First-principles data

Task: estimate the r2SCAN on HSE06 geometries result for Ag on Zn's site next to Si on Zn's site in wurtzite ZnO in P63mc (charge +2, spin 1/2, about C1 symmetry).
Answer: summed spin population Σρ(Ag) 0.34 electrons, summed spin population Σρ(O) 0.59 electrons, summed spin population Σρ(Si) 0.00 electrons and summed spin population Σρ(Zn) 0.06 electrons